First-principles data

SiH2Cl2 adsorbed on Ge(110), with one H on each top Ge atom, coverage 0.74 per nm², intact by r2SCAN+rVV10 → closest nonbonded contact between adsorbate Si and surface Ge 4.03 Å, largest Si-Cl bond length change upon adsorption 0.003 Å, largest Si-H bond length change upon adsorption -0.001 Å